First-principles data

1. PtPdNi2Si4 in Pm: PBE near-Fermi-level density of states (DOS, window half-width ≈ 0.2 eV) 0.254 states/eV per atom
2. TiVO4 in Cmmm, -2% uniaxial strain along [001]: PBE near-Fermi-level density of states (DOS, window half-width ≈ 0.2 eV) 0.439 states/eV per atom, degree of spin polarisation around EF 98.14 %, maximum spin magnetic moment on a single atom 0.760 μB, E_strain 5.089 meV per atom, applied uniaxial stress (σ > 0 for tension) -7.992 GPa
3. CdMnNF in P-6m2, at 5 GPa: LDA (remark: doubtful) near-Fermi-level density of states (DOS, window half-width ≈ 0.2 eV) 0.097 states/eV per atom, degree of spin polarisation around EF 36.20 %
4. Sn8AuPd in C222, +2% (001) biaxial strain: PBE (remark: doubtful: the k-mesh, or the interpolation on it, may be too coarse) near-Fermi-level density of states (DOS, window half-width ≈ 0.2 eV) 0.488 states/eV per atom